[HSE06 on r2SCAN+rVV10 geometries] perovskite BaZrO3 supercell of 8 formula units with 1 Zr replaced by Sc and 1 H added interstitially, unstressed, most stable arrangement identified, Pm space group (remark: not checked against measurements): calculated energy gap = 4.7 eV
[HSE06 on r2SCAN+rVV10 geometries] erbium-doped HfO2 in the polar Pca2_1 phase, Er on 6.25% of cation sites with compensating V_O on 1.56% of O sites, (001)-oriented film at +2% epitaxial strain, biaxial, one Hf30Er2O63 special quasirandom structure, uniform switching in which polar layers become spacers and vice versa (remark: 4f levels left out): calculated energy gap (at the transition state) = 5.0 eV
[optB86b-vdW] 3-layer stack of α-In2Se3-type In2S3 (fourfold side down) in AbBcA BcCaB CaAbC stacking, stacking written from the bottom layer up, anion sites capitalized (remark: not checked against measurements; rough, as the gap is nearly or fully closed; a negative gap means that bands overlap): calculated energy gap = 0.0 eV
[HSE06 on r2SCAN+rVV10 geometries] boron- and fluorine-doped TiO2 of the α-PbO2 type (1 B in place of titanium and 1 F in place of oxygen in 16 formula units), lowest-energy configuration found, zero stress, space group P1 (remark: not checked against measurements; the α-PbO2-type cell's phonons weren't tested): calculated energy gap = 4.2 eV
[HSE06 on r2SCAN+rVV10 geometries] antipolar Pbca ZrO2 with a cation-site Mg fraction of 3.12% and O-site vacancy fractions of 1.56% compensating plus 1.56% uncompensated, cell and ions relaxed to zero stress, single Zr31MgO62 SQS cell (remark: not checked against measurements): calculated energy gap (counting any defect levels) = 2.4 eV
[DFT (PBEsol)] polar orthorhombic (Pca21) ZrO2 with Lu on 6.25% of the cation sites and compensating vacancies on 1.56% of the O sites, clamped to the polar phase's (001) plane at -2% biaxial strain, in its own lowest orientation, one quasi-random Zr30Lu2O63 cell (remark: not checked against measurements): calculated energy gap (counting any defect levels) = 3.4 eV
[HSE06 on r2SCAN+rVV10 geometries] polar orthorhombic (Pca21) HfO2 with La on 6.25% of the cation sites and Ta on 6.25% of the cation sites, (001) film at -2% biaxial strain, one quasi-random Hf28La2Ta2O64 cell, uniform polarization reversal with the polar and spacer layers swapping roles: calculated energy gap (at the transition state) = 5.5 eV
[r2SCAN meta-GGA] Ti-doped antipolar orthorhombic Pbca HfO2 with 6.25% of the cation sites occupied by Ti, on a (001) polar-phase template at +1% epitaxial strain, in its own energetically favored orientation, one Hf30Ti2O64 quasirandom configuration (remark: not checked against measurements): calculated energy gap (counting any defect levels) = 3.4 eV
[HSE06 on r2SCAN+rVV10 geometries] van der Waals heterostructure of monolayer HfSe2 on polar monolayer Al2Se3 (α-In2Se3 structure), 1×1 HfSe2 overlayer on the sixfold side of a 1×1 polar layer strained to match it, polarization directed away from the overlayer (remark: not checked against measurements): calculated energy gap = 1.2 eV
[rev-vdW-DF2 with spin-orbit coupling] antiparallel two-layer stack with the lower GaSe layer on AbbA sites and the upper MgBr2 layer on CbA sites, stacking listed bottom to top, anions in uppercase, layers strained to a common in-plane lattice constant (remark: not checked against measurements): calculated energy gap = 1.7 eV
[HSE06 on r2SCAN+rVV10 geometries] Y,Gd-codoped polar orthorhombic (Pca2_1) HfO2 with Y on 6.25% and Gd on 6.25% of the cation sites and compensating vacancies on 3.12% of the O sites, σ = 0, Hf28Y2Gd2O62 SQS (one configuration), homogeneous P reversal through P4_2/nmc (remark: 4f levels left out): calculated energy gap (at the transition state) = 5.6 eV
[r2SCAN+rVV10] GaN:Mg,Hf (16.7 and 16.7 cat%, respectively), layered hexagonal structure with the layers fixed flat, epitaxial constraint: wurtzite-phase (0001), biaxial strain +2%, single quasirandom configuration, Ga32Mg8Hf8N48 (remark: the same calculation in HSE06 missed its lab check): calculated energy gap (counting any defect levels) = 1.9 eV
[DFT (PBEsol)] Ca-alloyed SrTiO3 perovskite with 4 Ca on the Sr sublattice per 8 formula units, disorder represented by one quasirandom cell (P1), (111) film with both in-plane strains at -2% (remark: not checked against measurements): calculated energy gap = 2.2 eV
[DFT-LDA] tetragonal (P42/nmc) HfO2 with Gd on 6.25% of the cation sites and compensating vacancies on 1.56% of the O sites, clamped to the polar phase's (001) plane at -1% biaxial strain, in its own lowest orientation, one quasi-random Hf30Gd2O63 cell (remark: not checked against measurements; the tetragonal cell is distorted, and is tetragonal only on average; 4f levels left out): calculated energy gap (counting any defect levels) = 4.3 eV
[HSE06 on r2SCAN+rVV10 geometries] rock salt ZnO with Na on 25% of the cation sites and In on 25% of the cation sites, stress-free, one quasi-random Zn24Na12In12O48 cell (remark: this method missed its lab check): calculated energy gap (counting any defect levels) = 2.8 eV
[HSE06 on r2SCAN+rVV10 geometries] wurtzite AlN with Si on 6.25% of the cation sites and compensating vacancies on 2.08% of the cation sites, (0001) film at -1% biaxial strain, one quasi-random Al44Si3N48 cell, lowest unconstrained path found for polarization reversal in 48 formula units: calculated energy gap (at the transition state) = 4.2 eV
[HSE06 on r2SCAN+rVV10 geometries] bilayer of GaSe-type GaInS2 (S-In-Ga-S from the bottom) on GaSe-type GaInS2 (S-Ga-In-S from the bottom) in AbbA BccB stacking, stacking written from the bottom layer up, anion sites capitalized (remark: not checked against measurements): calculated energy gap = 2.5 eV
[HSE06 on r2SCAN+rVV10 geometries] wurtzite BeO with Zn on 16.7% of the cation sites, stress-free, one quasi-random Be40Zn8O48 cell, uniform polarization reversal through the layered hexagonal structure: calculated energy gap (at the transition state) = 6.0 eV
[HSE06 on r2SCAN+rVV10 geometries] polar orthorhombic (Pca21) ZrO2 with Sc on 12.5% of the cation sites and W on 6.25% of the cation sites, stress-free, one quasi-random Zr26Sc4W2O64 cell, lowest unconstrained path found for polarization reversal in 32 formula units: calculated energy gap (at the transition state) = 4.1 eV
[DFT (PBEsol)] GaN:Mg,Si (16.7 and 16.7 cat%, respectively), layered hexagonal structure with the layers fixed flat, epitaxial constraint: wurtzite-phase (0001), biaxial strain 0%, single quasirandom configuration, Ga32Mg8Si8N48 (remark: the same calculation in HSE06 missed its lab check): calculated energy gap (counting any defect levels) = 1.6 eV
[HSE06 on r2SCAN+rVV10 geometries] titanium-doped Hf0.5Zr0.5O2 in the polar Pca2_1 phase, Ti on 12.5% of cation sites, (111) film, in-plane biaxial strain 0%, a single quasi-random Hf14Zr14Ti4O64 configuration, best (lowest) unconstrained path found for reversing P in 32 f.u.: calculated energy gap (at the transition state) = 5.0 eV
[r2SCAN meta-GGA] polar orthorhombic (Pca21) ZrO2 with Se on 3.12% of the anion sites, no applied stress or strain, modeled with a Zr32O62Se2 cell (remark: not checked against measurements): calculated energy gap (counting any defect levels) = 2.4 eV
[HSE06 on r2SCAN+rVV10 geometries] anti-aligned CdCl2-on-SnSe2 bilayer in the AbC BaC registry, stacking listed bottom to top, anions in uppercase, layers strained to a common in-plane lattice constant (remark: not checked against measurements): calculated energy gap = 1.5 eV
[HSE06 on r2SCAN+rVV10 geometries] AlN:Be (layered hexagonal, planarity enforced, Be = 18.8% of cations, compensating V_N = 6.25% of N sites), cell and ions relaxed to zero stress, single Al39Be9N45 SQS cell (remark: this method missed its lab check): calculated energy gap (counting any defect levels) = 2.6 eV